Within DFT (r2SCAN), Sr3WCr2MnCu2 (Cmcm, #63) is found to have a volume per atom of 26 Å³/atom. Tl2PoTe3 (C2/m, #12) was studied in DFT (r2SCAN), where its density equals 7.65 g/cm3, its decomposition energy (negative if stable) equals -6 meV per atom and its cohesive energy (E_coh) equals 2.40 eV/atom. LaPd6Si3 (P4212) was studied in DFT (r2SCAN), where its magnetic moment equals 0.0 Bohr magnetons per atom. Within PBEsol+DMFT at 600 K, ZrVO3 (R3c, #161) (double counting: following, bands: pbesol, kelvin: 600) is found to have a magnetic-ion share of the DMFT DOS at the gap edge where that share is smaller (0 if gapless or if a wide band sets the gap) of 32 %.